First-principles data

Compound	Space group	System	Method	Remark	Result
Zn at the Σ9 (114)[1-10] symmetric tilt grain boundary in bcc Mo	-	substituting for Mo, 1.19 solute atoms per nm²	r2SCAN + Landauer transport	this method missed its lab check on pure metals' clean boundaries; may not be converged	solute contribution to the specific grain boundary resistance -0.029 fΩ m²; RA 0.861 fΩ m²; mean electron reflection probability 51.4 %; Landauer conductance per unit area 0.5971 ×10¹⁵ S/m²
single Pd atom on Se-deficient freestanding monolayer 1T-HfSe2, one Se atom removed from the top surface	-	-	rev-vdW-DF2 on r2SCAN+rVV10 geometries	the same calculation in r2SCAN+rVV10 missed its lab check	adsorption energy at the most stable site, relative to the isolated atom (positive = bound) 4.79 eV; E_TS (through-sheet penetration, free atom = 0) -3.08 eV; energy of the most strongly bound site measured from the adatom state on the pristine sheet -1.42 eV; saddle-point energy for permeation through the sheet, relative to an adatom on the pristine sheet 0.28 eV
OH on an initially clean, non-crystalline InGaZnO4 surface	-	adsorbed without dissociation, 0.86/nm²	HSE06-D3//r2SCAN+rVV10	not checked against measurements; the gap nearly closes, so it's sensitive to the cell and method; one small patch, and a learned potential made the glass	E_ad (negative values indicate attraction to the surface) -1.34 eV
1 ML H(fcc)/Ru(0001)	-	O atom (in OH; bonded to H, and to 3 Ru of the surface) of reacted atomic O (turned into OH (with H from the slab, on Ru)), adsorption density 0.99 nm⁻²	PBEsol ΔSCF on r2SCAN+rVV10 geometries	not checked against measurements; other products may be lower	shift in O 1s core ionisation energy (binding energy plus adsorbate-free surface work function) relative to oxygen attached to 2 H in H2O gas -3.27 eV
indium(III) phosphide	F-43m	In_P substitutional defect in the P core of a 60° full dislocation, Burgers vector 1/2⟨110⟩, line along ⟨110⟩, glide plane (111), core structure: glide set, with a 5/7 ring and a single period, one defect per 16.7 Å of line	HSE06 on r2SCAN geometries	the same calculation in r2SCAN missed its lab check in Si; includes the potential of a charged line, which depends on the cell	binding energy to the dislocation (positive = attractive) at a Fermi level 0.81 eV above the VBM 3.03 eV; binding energy to the dislocation (positive = attractive) at a Fermi level 1.2 eV above the VBM 2.26 eV
diamond cubic Si	Fd-3m	Sn on Si's site next to interstitial H, charge -1, atom: Sn with 4 Si at 2.56 to 2.70 Å, part of the defect	PBEsol ΔSCF on r2SCAN geometries	such values missed their lab check, which had only other elements; one k-point can split like atoms by about 0.3 eV	Sn 3d BE shift referenced to the tin-on-silicon defect with charge 0 -0.63 eV
gaseous GaMe3(NCMe)⁺	-	doublet, cation of: (acetonitrile)trimethylgallium	ωB97X-D3(BJ)	-	shortest center-to-ligand Ga-C distance 1.939 Å; longest Ga(center)–C(ligand) distance 2.386 Å; Ga–N interatomic distance 2.084 Å; C-Ga-C bond angle (min.) 99 deg; θ_max(C–Ga–C) 145 deg; smallest C–Ga–N valence angle 94 deg
LiF(100)	-	reaction Li(hfac)* → Li vacancy + Li(hfac)(g) at a top Li atom (originally bonded to 5 F), A = 1.18 nm² per surface cell	ωB97M-V//r2SCAN+rVV10	not checked against measurements	E_des of the etch product 2.35 eV